* HfF4(100) with one added HfF4 unit, reaction Hf(NMe2)* + F* + HNMe2(g) → Hf(NMe2)2* + HF(g) at the added Hf atom (originally bonded to 6 F), 1.52 nm² cell: HSE06-D3(BJ)//r²SCAN+rVV10 (remark: not checked against measurements) reaction energy of the ligand's uptake 1.05 eV
* manganese at the Σ3 (111)[1$\bar{1}$0] symmetric tilt grain boundary in fcc iridium, one impurity atom per 0.77 nm²: PBEsol (remark: only its sign in r2SCAN was checked against measurements) Δ(2γ_int) per solute atom in the Rice-Wang model, solute at its most stable site on either fracture surface (negative = embrittling) -0.13 eV
* H-terminated 4H-SiC(0001) (one H per top Si) with 3.1 H per nm² replaced by Br, surface area of 0.98 nm² per cell: r²SCAN+rVV10 (remark: on the hexagonally stacked one of this polytype's two terraces) back-bond scission count per cell 0
* the reaction HfNCl* + H* → HfN* + HCl* on Hf/N-terminated HfN(100): harmonic transition-state theory on r²SCAN+rVV10//rev-vdW-DF2 (remark: the same calculation in rev-vdW-DF2 missed its lab check on barriers; freeing the products takes more than this barrier; the path's real top is probably higher; only an estimate, as no saddle converged; a reactant or product has no intact minimum) log10 of the forward rate constant in site⁻¹ s⁻¹ at 200 °C and unit coverages -22.2, log10 of the forward rate constant in site⁻¹ s⁻¹ at 300 °C and unit coverages -15.8, log10 of the forward rate constant in site⁻¹ s⁻¹ at 400 °C and unit coverages -11.4
* Ga-Zn-O in the amorphous phase (Ga:Zn at. ratio 1:5), O atom (bonded to 2 Ga and 1 Zn; 3.00 Å from the defect) at an O vacancy (charge 0; the missing O was bonded to 1 Ga and 3 Zn; nearest metals Zn at 1.6 Å, Ga at 1.6 Å, Zn at 2.4 Å, Zn at 2.4 Å and Ga at 3.2 Å): LAK on r²SCAN geometries (remark: such values missed their lab check; a learned potential made the glass) ¹⁷O NMR quadrupolar coupling parameter C_Q 5.26 MHz
* adsorbate-free Cu (111) facet, C atom (in C6H14N; bonded to 3 H and C; one of 4 alike) of the adsorbed product of the step SiH3(NiPr2) → SiH3* + NiPr2*, coverage 1.14 × 10¹⁴ cm⁻²: r²SCAN ΔSCF on r²SCAN+rVV10 geometries (remark: its lab check passed, but had no case like this; the product may have lower forms) C 1s core-level binding energy relative to E$_F$ (calibrated against one experimental peak) 284.27 eV
* germanium vacancy near the interface of HfO$_2$/SiO$_2$ on Si$_{0.75}$Ge$_{0.25}$(001) coherently strained to Si, depth 4.5 Å into Si$_{0.75}$Ge$_{0.25}$ from interface 4 (bottom Si$_{0.75}$Ge$_{0.25}$(001)/SiO$_2$ interface), bonded to 1 Ge and 3 Si: TASK (remark: one site in one model; a nearby site is lower; a lower state of another sort isn't counted; not converged with the cell's size; the same calculation in HSE06 missed its lab check) disproportionation energy U_eff for 2 D^q → D^(q+1) + D^(q−1), q = +1 0.45 eV, disproportionation energy U_eff for 2 D^q → D^(q+1) + D^(q−1), q = 0 0.42 eV, disproportionation energy U_eff for 2 D^q → D^(q+1) + D^(q−1), q = -1 0.12 eV
* amorphous Si3N4 with 4.3 F and 4.3 NH per nm², etch step (*N)SiF3 + ClF3(g) → *N(ClF2) + SiF4(g) (ClF3 breaking the last Si-N back bond; once the site has reacted with 2 HF), at the Si that starts bonded to F at 1.57, F at 1.58, F at 1.58 and N at 1.67 Å, whose 1.67 Å bond breaks, 1.16 nm² cell: HSE06-D3(BJ)//r²SCAN+rVV10 (remark: its edge-sharing tetrahedra may be unusually reactive; one patch of a glass that a learned potential made; one site of one small amorphous model; the surface is metastable, as it has a lower form) calculated HOMO–LUMO gap of the thin slab after the step (including surface states, any gaseous product removed) 3.78 eV, E$_{HOMO}$ of the reacted slab (E$_{vac}$ = 0, any gas product removed) -7.09 eV, slab LUMO energy vs. vacuum after reaction, with any gas-phase product removed -3.30 eV
* wurtzite GaN (P63mc), O on N's site next to a vacancy of Ga, net spin 1 μB at charge -1 and 0 μB at charge -2: HSE06 double acceptor level (−/2−) above E$_v$ 1.84 eV, double acceptor level (−/2−) below E$_c$ 1.38 eV
* aqueous [Bi(NO3)2(H2O)4]⁺, distorted dodecahedral, singlet, ligand bound by 4 O; ligand, in any protonation state: nitrate: ωB97M-V/SMD//B3LYP-D4 with no outer waters HOMO energy -10.987 eV, energy of the lowest unoccupied molecular orbital (which may be diffuse) 0.112 eV, ΔG$_{solv}$ (implicit solvent) -425.1 kJ/mol, molecular dipole moment referenced to the center of mass 0.94 D
* PtSSe over PtS$_2$ (Se, Pt and S planes from the bottom up) at the AbC AbC/AbC BcA midpoint stacking, sites labeled bottom to top, uppercase for anions and lowercase for cations, strained to the same lattice parameter: optB86b-vdW (remark: not checked against measurements) potential step (top vacuum minus bottom vacuum) -533.9 mV
* gas-phase CpH elimination CpRh(CO)2 + PH$_3$ → Rh(PH$_2$)(CO)$_2$ + HCp: r²SCAN-D4//ωB97X-D3(BJ) (remark: the same calculation in ωB97M-V missed its lab check on activation energies; the saddle lies below the separated products) Δ‡H at 298 K (singlet PES, referenced to separated reactants) 69.4 kJ/mol
* zero-bias junction of FE Hf$_{0.5}$Zr$_{0.5}$O$_2$(001) (Pca2_1) with Ti-terminated TiN(111) on both sides, 8 cation planes thick, ordered alloy, rock-salt TiN strained to fit the film, single domain, polarization counted from cubic fluorite, with Ga in place of all the outermost cations and 1/2 O removed for each outermost cation at its top interface, polarized toward the top interface: LDA on r²SCAN+rVV10 geometries (remark: the same calculation in HSE06 missed its lab check; an interface reacted) conduction-band offset from the electrode Fermi level (P away from the interface) 0.79 eV, electron SBH at the interface on the head side of the polarization vector 1.37 eV, Φ$_p$ (P pointing away from the interface) 3.20 eV, p-type Schottky barrier with polarisation pointing towards the interface 2.63 eV
* one oxygen atom introduced into the amorphous Ru$_{50}$Ti$_{50}$ structure, avg. over cells, w/o ZPE: PBEsol on rescaled r²SCAN geometries (remark: not checked against measurements; for H in metallic glasses such barriers are mostly above the measured ones; a learned potential made the glass) permeability activation energy E$_Φ$ per atom referenced to ³O$_2$(g) -2.54 eV, diffusion energy barrier 1.74 eV
* O vacancy near the interface of amorphous Al$_2$O$_3$ on single-layer MoS$_2$, at a depth of 6.2 Å in amorphous Al$_2$O$_3$ from interface 1, 3-fold coordinated by Al: HISS (remark: one site in one model; a nearby site is lower; a lower state of another sort isn't counted; includes a wider rearrangement of the stack; not converged with the cell's size; a lower structure may be missing; the same calculation in HSE06 missed its lab check) disproportionation energy U_eff for 2 D^q → D^(q+1) + D^(q−1), q = +1 -0.89 eV
* CH$_3$CH(CH$_3$)NCCH$_3$ adsorbed on the NiSi (010) facet terminated by nickel and silicon (b axis shortest, c axis longest): rev-vdW-DF2 (remark: this method missed its lab check) E$_{form}$ (ref. CH$_4$(g), NH$_3$(g), H$_2$(g)) 2.76 eV